Cs3KLi2Sb2 [Pm] by DFT (r2SCAN) (remark: doubtful) → orientationally averaged effective hole mass (harmonic average) 3.213 m₀